DFT results

r²SCAN with independent particles and G0W0's gap, where absorption reaches 1 per μm predicts that Mg6NbO8 (space group Cmme) (gap: G0W0, wavelength: 589, thickness: 500) (remark: by direct transitions alone, 1.85 eV above the indirect gap) has an absorption onset (α = 1 μm⁻¹) of 4.09 eV.
r²SCAN+rVV10 gives tetragonal Mg2GeP2Se (space group I-4m2, #119) (temperature: 300) a LTC in the direction of easiest heat flow at 300 K from the phonon Boltzmann equation at the r2SCAN level of 18.53 W/mK, a r2SCAN-BTE orientationally averaged lattice thermal conductivity at 300 K in the isotopically pure limit of 15.48 W/mK, a four-phonon scattering fraction for heat-carrying modes at 300 K from the Boltzmann transport equation with r2SCAN of 10.8 %, a cutoff MFP giving half of the total lattice thermal conductivity at 300 K by the BTE with the r2SCAN meta-GGA of 47.9 nm, a κ_L along a at 300 K (BTE, r2SCAN) of 18.53 W/mK and a lattice thermal conductivity along the b axis at 300 K (BTE, r2SCAN) of 18.53 W/mK.
DFT-r2SCAN predicts that triclinic AlNa2K3Ge2S8 (space group P-1, #2) has an E_form of -1.1 eV/atom.
DFT-r2SCAN gives AlGdO3 perovskite (temperature: 300) a four-phonon scattering fraction for heat-carrying modes at 300 K from the Boltzmann transport equation with r2SCAN of 4.3 % and a cutoff MFP giving half of the total lattice thermal conductivity at 300 K by the BTE with the r2SCAN meta-GGA of 89.6 nm.
Boltzmann equation in PET-OMat, on a structure that the potential relaxed and DFT didn't predicts that VOF (space group P42/m) (temperature: 300) has a proportion of lattice thermal conductivity due to interband phonon tunnelling at 300 K (Boltzmann transport, machine-learned interatomic potential) of 3.41 %, a four-phonon scattering fraction for heat-carrying phonons at 300 K (BTE, MLIP) of 5.4 %, a phonon mean free path at 50% cumulative lattice thermal conductivity at 300 K (BTE, machine-learning potential) of 17.0 nm, a lattice thermal conductivity along the a axis at 300 K from the Boltzmann transport equation with a machine learning interatomic potential of 8.82 W/mK, a lattice thermal conductivity κ_b at 300 K from BTE calculations with an ML potential of 8.82 W/mK and a c-axis κ_lat at 300 K from Boltzmann transport with a machine-learned force field of 20.95 W/mK.
DFT-r2SCAN predicts that rhombohedral Mo2ZrSc2C5 (space group R3m, #160) has a magnetic moment per atom of 0.0 μB per atom.
r²SCAN with the coupling to phonons gives orthorhombic Mo3C2 (space group Pnnm, #58) a linear specific heat coefficient at the r2SCAN level of 10.38 mJ/(mol K²).
DFT-r2SCAN gives orthorhombic Ta3SrO8 (space group Amm2, #38) a smallest principal value of ħω_p of 0.53 eV, a principal plasma energy ratio ħω_p,mid/ħω_p,max of 0.47, a flat-surface solar absorptance of 69 %, a daylight transmittance at a film thickness of 10 nm of 89 %, a quasi-static Q_LSPR (−ε_1/ε_2) at 633 nm of 0.00 and a reflectance at 633 nm of 20 %.
DFT-r2SCAN gives gamma-CuI (space group F-43m) a compression modulus of 44 GPa. Measurements on it find a bulk modulus of 35.5 GPa.
DFT-r2SCAN predicts that tetragonal AlMg2LiS4 (space group I-42m, #121) has a volume of 21 A^3/atom.
r²SCAN, quasi-harmonic to first order predicts that trigonal Os12GeSi11 (space group P3, #143) has a mean linear thermal expansion coefficient at 300 K from r2SCAN of 4.3 ppm/K, a r²SCAN mean coefficient of linear thermal expansion (CLTE) between 300 and 1000 K of 4.7 ppm/K, a thermodynamic Gruneisen parameter γ_th at T = 300 K from the r2SCAN meta-GGA of 1.07 and a constant-volume thermal pressure coefficient at 300 K from the r2SCAN functional of 2.83 MPa/K.
Boltzmann equation in r²SCAN+D4, with As's mass set to 30 gives trigonal Ge2Si4As (space group P-3m1, #164) (temperature: 300, mass of: As, mass: 30.0) a share of κ_lat due to interband phonon tunnelling at 300 K (r2SCAN, Boltzmann equation, mass substitution on one element) of 0.34 %, a relative weight of four-phonon processes in the scattering of heat-conducting phonons at 300 K after changing the mass of one atomic species (r2SCAN Boltzmann transport) of 6.1 %, a phonon mean free path at 50% cumulative lattice thermal conductivity at 300 K (BTE, r2SCAN, one element's mass changed) of 141.8 nm, a r2SCAN phonon thermal conductivity in the a direction at 300 K from Boltzmann transport theory with one element's mass artificially altered of 55.75 W/mK, a r2SCAN lattice thermal conductivity κ_lat in the b direction at 300 K from the Boltzmann transport equation with one element's mass altered of 55.75 W/mK and a r²SCAN Boltzmann transport lattice thermal conductivity κ_lat along c at 300 K with an artificial mass for one element of 4.09 W/mK.
DFT-r2SCAN gives tetragonal YB4 (space group P4/mbm, #127) a shear elastic modulus of 149 GPa and an elastic modulus of 352 GPa. When YB4 (P4/mbm) is measured, the Young's modulus is 350 GPa.
r²SCAN+U predicts that rhombohedral Ti2CoCaO6 (space group R3, #146) has a volume of 11 A^3/atom.
DFT-r2SCAN predicts that Mg6ZnBe5Si6O24 (space group P1) has a magnetic moment per atom of 0.0 μB per atom.
strained cells' levels (r²SCAN, without spin-orbit coupling) predicts that monoclinic Ga2Te3 (space group Cc, #9) has a hole deformation potential of 2.5 eV.